We ran GGA-PBEsol on VW2NbO8 [Pmmm] (remark: doubtful) and found that its E_f is -2.2 eV/atom.
We ran PET-OMAD-S+D3(BJ) (machine-learned potential) on Sn4S7Se [P3m1] and found that its E_f is -0.6 eV/atom.
We ran PET-MAD-S 1.6 (machine-learned potential) on Mg4CdHgZn2S8 [Cm] and found that its E_f is -1.2 eV/atom.
When Zr3TiGaAl3 [Pm] is calculated with r²SCAN, the E_f is -0.5 eV/atom.
When In2GaN2As [Imm2] is calculated with DFT-LDA (remark: doubtful: it includes the strain energy of another functional's geometry), the E_f is -0.1 eV/atom.
When Ge2CO2 [I-4m2] is calculated with DFT-LDA (remark: doubtful: it includes the strain energy of another functional's geometry), the E_f is -0.8 eV/atom.
We ran SCAN on Si2SbAs3O14 [P3] (remark: doubtful: it includes the strain energy of another functional's geometry) and found that its E_f is -1.7 eV/atom.
We ran r²SCAN on Co3NiSiGe [Pm] (remark: doubtful: it includes the strain energy of another functional's geometry) and found that its E_f is -0.2 eV/atom.
We ran DFT-LDA on Cs2GeF6 [P-3m1] and found that its E_f is -3.0 eV/atom.
We ran PBE+D3(BJ) on SnSiS2Se2 [Pm] and found that its E_f is -0.4 eV/atom.
We ran GGA-PBEsol on Ag2Cr3SeS5Te [P3] and found that its E_f is -0.5 eV/atom.
We ran r²SCAN on CdZnSeTe [R3m] and found that its E_f is -0.6 eV/atom.